Simulation summary

compound, symmetry, system, theory, E_vac − EF [eV]
A15 Mo3Sn (1 1 0), "Pm-3n, cubic", terminated by Sn over Mo, DFT (r2SCAN), 4.48
In3SbTe2, Immm, "(010) surface, ending in In3SbTe2 over In3SbTe2", r2SCAN+rVV10, 4.35
MgIr3Si7, R-3c, "(10-11) surface, ending in half a plane of IrSi over Mg", DFT (r2SCAN), 4.40
SrCo2Sn8 (1 1 0), "Cccm, orthorhombic", terminated by a half layer of Sn over Sr, DFT (r2SCAN), 3.93
CsCl-type LaCd, Pm-3m, "(111) surface, ending in Cd over La", DFT (r2SCAN), 3.47
NbS (10-10), "P-6m2, hexagonal", terminated by S over Nb, DFT (r2SCAN), 4.74
Co5PtS8 (1 1 1), "F-43m, cubic", terminated by Pt over 3 S, DFT (r2SCAN), 5.60
FePd7 (1 0 1), "I4/mmm, tetragonal", "terminated by Pd over Pd, Pd, Pd, Pd and Fe", DFT (r2SCAN), 4.82
Ca5Mg4Rh4 (1 1 0), "I4/m, tetragonal", terminated by Ca over Rh, DFT (r2SCAN), 2.67
BaOs2P2 (1 0 1), "I4/mmm, tetragonal", terminated by a half layer of Ba over Os, DFT (r2SCAN), 3.09
C15 TmIr2 (1 1 1), -, terminated by a half layer of Tm over 3 Ir, DFT (r2SCAN), 3.24
Nb3AlC2 (10-11), "P63/mmc, hexagonal", "terminated by Nb over C, Al (out of AlC), Nb, Nb, Nb, C (out of AlC) and C", DFT (r2SCAN), 3.48
HoAu3Al7 (01-12), "R-3c, rhombohedral", terminated by a half layer of Al over Al and AuAl, DFT (r2SCAN), 4.35
CuMnHfSe4 (0 0 1), "Imma, orthorhombic", terminated by Cu over Hf2Se4, DFT (r2SCAN), 5.28
In3Se2 (0 1 0), "Fdd2, orthorhombic", terminated by a half layer of In over Se, r2SCAN+rVV10, 4.56
Mn3GeC (1 0 1), "I4/mcm, tetragonal", terminated by C over Mn, DFT (r2SCAN), 4.66
Hf2MnFe3 (01-12), "R-3m, rhombohedral", terminated by MnFe over Hf, DFT (r2SCAN), 3.94
La2PdCu (1 0 0), "Amm2, orthorhombic", terminated by LaCu over LaPd, DFT (r2SCAN), 2.96
Ba2Sr3InAl5, P-6m2, "(0001) surface, ending in Ba over Al", DFT (r2SCAN), 2.04
Ti2Se3 (0001), "R-3, rhombohedral", terminated by a half layer of Ti over 3 Se, DFT (r2SCAN), 3.82
Pd2As (0 0 1), "Cmc21, orthorhombic", terminated by Pd over Pd and Pd, DFT (r2SCAN), 4.50
Sc2CuAu3, P4mm, "(100) surface, ending in ScAu2 over ScCuAu", DFT (r2SCAN), 3.87
BiCu3S4 (1 1 0), "I-42m, tetragonal", terminated by a half layer of S over 2 Cu, DFT (r2SCAN), 5.61
Zr4GaN2, Cmcm, "(100) surface, ending in Zr4GaN2 over Zr4GaN2", DFT (r2SCAN), 3.18
Ti3Co5B2 (1 0 0), "P4/mbm, tetragonal", terminated by B over Co, DFT (r2SCAN), 4.75
CaRh3B2 (0001), "P6/mmm, hexagonal", terminated by 3 Rh over CaB2, DFT (r2SCAN), 4.40
Ir3Si, I4/mcm, "(110) surface, ending in half a plane of Ir over Ir", DFT (r2SCAN), 4.88
Sr2MgPt4Sn3 (1 0 1), "P-4m2, tetragonal", terminated by 2 Sr over PtSn, DFT (r2SCAN), 2.26
FeCoB (0 1 0), "Fmmm, orthorhombic", terminated by a half layer of Fe over 2 B, DFT (r2SCAN), 4.76
RbOs2O6 (2 1 0), "Fd-3m, cubic", terminated by Os2O2 over O, DFT (r2SCAN), 5.29
SrPtAuSn2 (1 0 1), "P4/nmm, tetragonal", terminated by a half layer of Sr over AuSn, DFT (r2SCAN), 2.97
Ca2Cu3Si (0 0 1), "Cm, monoclinic", terminated by Ca over Cu and Si, DFT (r2SCAN), 2.50